Simulation summary

crystal & symmetry & system & functional & remark & electron work function [eV] \\
\hline
Mg1 Sb2 Zr1(10-10) surface & P-3m1 & 3.5 Å thick & MS-B86bl & - & 4.22 \\
Co2 Ir1 Pt1(100) surface & P4/nmm & 5.6 Å thick & PBEsol & - & 5.31 \\
Cd2SSe & Pmmn & (001) surface, 7.8 Å film & LDA & - & 5.13 \\
PdAu3In & Cmcm & (110) surface, 8.0 Å film & PBEsol & - & 4.82 \\
Ag2Te3 & Immm & (010) surface, 8.7 Å film & HISS & doubtful & 3.82 \\
Co1 Ir1 Ni2 Sc4(11-20) surface & R-3m & 11.1 Å thick & r2SCAN & - & 3.84 \\
Mn1 Ru1 Sc1 Si2(100) surface & I-4m2 & 7.7 Å thick & r2SCAN & - & 4.36 \\
As2 Si1 Ti3 Zr3(10-10) surface & P-62m & 17.9 Å thick & LDA & - & 3.82 \\